DFT results

According to HSE06 ΔSCF on r2SCAN+rVV10 geometries, an S atom (in CH3O3S; bonded to 3 O and C; accepting an H bond from O) of the adsorbed product of the step OH* + MeSO3H → O3SMe* + H2O on (010) β-Ga$_2$O$_3$ hydroxylated to 5.8 bridging and 5.8 terminal OH/nm² (surface concentration Γ = 0.73 nm⁻²) (remark: its lab check passed, but had no case like this; the product may have lower forms) has a S 2p3/2 binding energy (referenced to the vacuum level of the adsorbate-free surface, calibrated to one measured line) of 173.67 eV.